Computed values

the Mn4TiSc(11-23) surface [R3m] was studied in r²SCAN, where its specific surface energy equals 1.76 J m⁻².
Within r2SCAN+rVV10, the Au3CuTeSe(10-14) surface [R3m] (remark: perhaps lowered by a distortion) is found to have a specific surface energy of 0.51 J m⁻².
Within r²SCAN, the CrLu3Pr3SbTe(10-10) surface [P-6] is found to have a specific surface energy of 0.88 J m⁻².
The (010) surface of CoNi4Cu [Pmmm] was studied in r²SCAN, where its specific surface energy equals 2.18 J m⁻².
Within r²SCAN, the tetragonal Lu2Ge2O7(001) surface is found to have a specific surface energy of 1.20 J m⁻².
The (001) surface of CrRu4Ga3 [I4/mmm] was studied in GGA-PBEsol, where its specific surface energy equals 2.50 J m⁻².
the InCoPd2(100) surface [I4/mmm] was studied in GGA-PBEsol, where its specific surface energy equals 1.35 J m⁻².
Within r²SCAN, the TaSbAs(20-1) surface [C2/m] is found to have a specific surface energy of 0.58 J m⁻².